First-principles data

According to r2SCAN molecular dynamics, one impact of a neutral 25 eV Ar atom on clean Si(100) surface with the p(2×2) buckled-dimer reconstruction (incident at 75° from the normal, on a line that passes 0.90 Å from Si at the top and 1.96 Å from Si 0.7 Å below the top, slab at 0 K, depths below the host's highest atom, negative above it) (remark: one trajectory, not a mean) has a depth of the projectile (at 1.2 fs) of -3.21 Å, a depth of the projectile (at 7.1 fs) of -3.04 Å, a depth of the projectile (at 13 fs) of -2.87 Å, a depth of the projectile (at 19 fs) of -2.71 Å, a depth of the projectile (at 25 fs) of -2.56 Å and a depth of the projectile (at 31 fs) of -2.42 Å.